Simulation summary

Crystal & Functional & Ideal work of separation [J m⁻²] & Closest atomic contact across the interface [angstrom] & Interface dipole potential step ΔV [eV] \\
\hline
film of Li$_{2}$Se (110) on ScNiSb (110) & r2SCAN+rVV10 & 1.26 & 2.60 & -1.45 \\